Al(N(CH3)2)2Cp adsorbed on Al-terminated NiAl(100) by r2SCAN+rVV10//rev-vdW-DF2 (remark: the same calculation in rev-vdW-DF2 missed its lab check on binding energies; an adsorbate's ring lies on the surface, and has nearly left its metal) → harmonic free energy of adsorption at 10 Pa and 200 °C -2.74 eV, harmonic free energy of adsorption at 10 Pa and 300 °C -2.35 eV, harmonic free energy of adsorption at 10 Pa and 400 °C -1.97 eV